[DFT (r2SCAN)] Ba3N2 in R-3c: ρ = 5.51 g/cm3, crystal binding energy relative to isolated atoms = 3.64 eV per atom; vs expt.: Ba3N2 (phase not stated): density = 4.78 g/cm³ (298 K)
[r2SCAN+rVV10] Cs3Eu2Cl9 in P-3m1: ρ = 3.73 g/cm3, signed distance to the hull of all other phases (positive above) = 33 meV per atom, crystal binding energy relative to isolated atoms = 3.73 eV per atom
[DFT (r2SCAN)] Li2Mn2GaTe5 in P1, #1: ρ = 4.52 g/cm3, signed distance to the hull of all other phases (positive above) = 70 meV per atom, crystal binding energy relative to isolated atoms = 3.03 eV per atom, D(E_F) = 0.33 per eV per atom
[r2SCAN+U+rVV10] Ni3SnO5 in Pc: ρ = 6.84 g/cm3, signed distance to the hull of all other phases (positive above) = 33 meV per atom
[DFT (r2SCAN)] NiCu6Sn in P21/m, #11: ρ = 9.16 g/cm3, signed distance to the hull of all other phases (positive above) = 46 meV per atom, crystal binding energy relative to isolated atoms = 3.92 eV per atom, D(E_F) = 0.32 per eV per atom
[r2SCAN+rVV10] dibismuth tritelluride in C2/m, #12, non-spin-polarized: ρ = 7.54 g/cm3, crystal binding energy relative to isolated atoms = 2.77 eV per atom; vs expt.: Bi2Te3 (R-3m): cohesive energy = 2.34 eV per atom (heats of formation); Bi2Te3 (hexagonal, R-3m): density = 7.74 g/cm³ (298 K)
[DFT (r2SCAN)] Ni3Mo2N4 in R-3m, #166: ρ = 6.30 g/cm3, signed distance to the hull of all other phases (positive above) = 213 meV per atom, crystal binding energy relative to isolated atoms = 5.01 eV per atom, D(E_F) = 0.67 per eV per atom
[r2SCAN+rVV10] Ag2Bi2O3 in C2: ρ = 9.28 g/cm3, signed distance to the hull of all other phases (positive above) = 80 meV per atom, crystal binding energy relative to isolated atoms = 3.74 eV per atom
[DFT (r2SCAN)] CoSnSi2 in P4/mbm, #127: ρ = 4.85 g/cm3, signed distance to the hull of all other phases (positive above) = 538 meV per atom, crystal binding energy relative to isolated atoms = 4.09 eV per atom, D(E_F) = 0.38 per eV per atom
[DFT (r2SCAN)] RuTcO4 in P21: ρ = 6.93 g/cm3, signed distance to the hull of all other phases (positive above) = 14 meV per atom, crystal binding energy relative to isolated atoms = 5.40 eV per atom
[r2SCAN+rVV10] As2TeSeS in Cc, #9: ρ = 4.39 g/cm3, signed distance to the hull of all other phases (positive above) = 62 meV per atom, crystal binding energy relative to isolated atoms = 2.92 eV per atom
[r2SCAN+rVV10] WFeBi2 in C2/m, #12: ρ = 11.72 g/cm3, signed distance to the hull of all other phases (positive above) = 93 meV per atom, crystal binding energy relative to isolated atoms = 4.51 eV per atom, D(E_F) = 0.50 per eV per atom
[DFT (r2SCAN)] CaCrO3 in Pnma, #62: ρ = 4.45 g/cm3, signed distance to the hull of all other phases (positive above) = 33 meV per atom, crystal binding energy relative to isolated atoms = 5.50 eV per atom
[r2SCAN+rVV10] Sn2SiN4 in Fd-3m, #227: ρ = 6.75 g/cm3, crystal binding energy relative to isolated atoms = 4.65 eV per atom
[DFT (r2SCAN)] CoFe3Te4 in P2/m, #10: ρ = 7.38 g/cm3, signed distance to the hull of all other phases (positive above) = 174 meV per atom, crystal binding energy relative to isolated atoms = 3.45 eV per atom, D(E_F) = 0.45 per eV per atom
[r2SCAN+rVV10] VCoSb in F-43m: ρ = 7.93 g/cm3, signed distance to the hull of all other phases (positive above) = 53 meV per atom, crystal binding energy relative to isolated atoms = 4.43 eV per atom, D(E_F) = 0.97 per eV per atom
[r2SCAN+D4] LiGa3GeBiSb in R3m, #160: ρ = 6.05 g/cm3, signed distance to the hull of all other phases (positive above) = 26 meV per atom, D(E_F) = 0.01 per eV per atom
[DFT (r2SCAN)] Mn2CoZn in Imm2, #44: ρ = 7.50 g/cm3, signed distance to the hull of all other phases (positive above) = 64 meV per atom, crystal binding energy relative to isolated atoms = 3.29 eV per atom, D(E_F) = 0.50 per eV per atom
[r2SCAN+U] BaCeCl5 in C2/c, #15: ρ = 3.94 g/cm3, signed distance to the hull of all other phases (positive above) = 3 meV per atom
[DFT (r2SCAN)] NbV5Zn2 in P-4m2, #115: ρ = 6.92 g/cm3, signed distance to the hull of all other phases (positive above) = 83 meV per atom, crystal binding energy relative to isolated atoms = 4.10 eV per atom, D(E_F) = 0.89 per eV per atom
[r2SCAN+rVV10] zirconium(IV) bromide in P2/c, #13: ρ = 4.25 g/cm3, signed distance to the hull of all other phases (positive above) = -174 meV per atom, crystal binding energy relative to isolated atoms = 3.96 eV per atom; vs expt.: ZrBr4 (Pa-3): cohesive energy = 3.75 eV per atom (heats of formation); ZrBr4 (phase not stated): density = 3.98 g/cm³ (cubic)
[DFT (r2SCAN)] TaMo2N3 in P3m1, #156: ρ = 11.13 g/cm3, crystal binding energy relative to isolated atoms = 6.37 eV per atom, D(E_F) = 0.277 per eV per atom
[r2SCAN+rVV10] MgNi5As4 in P41, #76: ρ = 7.24 g/cm3, signed distance to the hull of all other phases (positive above) = 130 meV per atom, crystal binding energy relative to isolated atoms = 4.12 eV per atom, D(E_F) = 0.41 per eV per atom
[r2SCAN+U] BaMnTaO5 in P-1, #2: ρ = 7.44 g/cm3, signed distance to the hull of all other phases (positive above) = 17 meV per atom
[r2SCAN+rVV10] NiCoMnMo4B7N7SeS7Br3Cl3 in P3, #143: ρ = 4.00 g/cm3, signed distance to the hull of all other phases (positive above) = 21 meV per atom, crystal binding energy relative to isolated atoms = 5.37 eV per atom
[r2SCAN+rVV10] AgCuS in Cmcm: ρ = 6.35 g/cm3, crystal binding energy relative to isolated atoms = 3.62 eV per atom; vs expt.: density = 6.26 g/cm³ (stromeyerite, calculated from X-ray cell)
[DFT (r2SCAN)] Sc4ZrN2 in Immm, #71: ρ = 4.18 g/cm3, signed distance to the hull of all other phases (positive above) = 96 meV per atom, crystal binding energy relative to isolated atoms = 5.65 eV per atom, D(E_F) = 0.57 per eV per atom
[DFT (r2SCAN)] CaIrO3F in P21/c: ρ = 6.53 g/cm3, signed distance to the hull of all other phases (positive above) = 105 meV per atom, crystal binding energy relative to isolated atoms = 5.12 eV per atom
[DFT (r2SCAN)] Zr3Nb2Sn2As in I4/m, #87: ρ = 8.00 g/cm3, signed distance to the hull of all other phases (positive above) = 185 meV per atom, crystal binding energy relative to isolated atoms = 5.46 eV per atom, D(E_F) = 0.72 per eV per atom
[r2SCAN+rVV10] Bi2PN in P-1, #2: ρ = 7.81 g/cm3, signed distance to the hull of all other phases (positive above) = 51 meV per atom, crystal binding energy relative to isolated atoms = 3.49 eV per atom, D(E_F) = 0.03 per eV per atom
[r2SCAN+rVV10] Ge3TaSb23Se43 in R3, #146: ρ = 4.51 g/cm3, signed distance to the hull of all other phases (positive above) = 106 meV per atom, crystal binding energy relative to isolated atoms = 3.08 eV per atom
[DFT (r2SCAN)] Zr2Zn2In in Cmmm, no spin: ρ = 7.53 g/cm3, crystal binding energy relative to isolated atoms = 3.76 eV per atom, D(E_F) = 0.447 per eV per atom